Computed values

PET-MAD-S 1.6 (machine-learned potential) gives MoIr5 [No. 12] an atomic volume of 14 Å^3/atom.

r²SCAN gives ZrGe (zirconium monogermanide) [No. 15] an atomic volume of 19 Å^3/atom.

r²SCAN predicts that IrAlO4 [No. 109] has an atomic volume of 10 Å^3/atom.

GGA-PBEsol gives YTiCu3Pd3 [Pm] an atomic volume of 15 Å^3/atom.

r²SCAN predicts that Zr5W [No. 2] has an atomic volume of 22 Å^3/atom.

r²SCAN gives LaTl5Te4 [C2/m] an atomic volume of 38 Å^3/atom.

PET-OMat-S (machine-learned potential) predicts that Ag5AuSn2 [Amm2] has an atomic volume of 20 Å^3/atom.

MS-PBEl predicts that GaAl2PSb2 [No. 44] has an atomic volume of 27 Å^3/atom.

HSE predicts that Hf3ZnO [No. 63] has an atomic volume of 16 Å^3/atom.

SevenNet-l3i5 (machine-learned potential) predicts that Li2Ba2ThS5 [No. 12] has an atomic volume of 26 Å^3/atom.

HSE predicts that Fe2Ir4Pt3 [No. 12] (remark: not the ground state; doubtful) has an atomic volume of 14 Å^3/atom.

OFR2 gives V12Mo2SiGe [Fm-3] an atomic volume of 13 Å^3/atom.